Calculated properties

Band-to-band tunnelling model with HSE06 gap and PBE momentum matrix elements predicts that 10 µm of 2H-AlGaN2, doped to 2e15 cm⁻³ has a log10 of the tunnelling current at breakdown of -19.9 A/cm². RPBE predicts that a (101) slab of Sn2CuRhLa in P4/nmm (remark: on (101), nearest to Rh) has a barrier to splitting gaseous H2 in RPBE of 0.18 eV, a transition-state energy for splitting H2 in RPBE of 0.10 eV and an energy of H2's fragments side by side in RPBE of -0.03 eV. r2SCAN gives Bi2PdNi in Pmma a calculated band gap of 0.00 eV. PBE predicts that GaZnRh in Fdd2 has a density of 9.22 g/cm³, an energy above competing phases of 6 meV/atom, a cohesive energy of 3.63 eV/atom and a states at Fermi level of 0.21 per eV per atom.